Computed values

Calculations on cubic ordered LiBa0.5Sr0.5H3 (space group #225) with G0W0@r²SCAN, before the exciton yield a computed band gap by G0W0, before the exciton of 4.12 eV.

Calculations on rhombohedral ReMgLa2O6 (space group #148) with r2SCAN yield an energy of formation of -2.98 eV per atom.